Calculated properties

Calculations on Ca3N4 (calcium nitride) in #2 with r2SCAN meta-GGA yield a volume of 15.5 A^3/atom.
With r2SCAN meta-GGA, we obtain for W7N8 (tungsten nitride) in #40 a volume of 10.6 A^3/atom.
With r2SCAN meta-GGA, we obtain for Ti3SiB5 in Cmcm a volume of 9.3 A^3/atom.
With r2SCAN+rVV10, we obtain for Cs2K2Mg3F10 (cesium potassium magnesium fluoride) in #139 a volume of 14.7 A^3/atom.